{"compound": "a-InGaZnO4 at a low density of 5.53 g/cm³", "system": "O atom (bonded to 2 Ga and 1 Zn; 2.81 Å from the defect) at an O vacancy holding one H (charge +1; as H on metal; the missing O was bonded to 1 In and 2 Ga; nearest metals Ga at 1.7 Å, In at 2.2 Å, Ga at 2.5 Å, Zn at 3.0 Å and Ga at 3.5 Å)", "method": "HSE06 on r2SCAN geometries", "remark": "such values missed their lab check; a learned potential made the glass", "¹⁷O quadrupole coupling constant (C_Q) [MHz]": 5.03}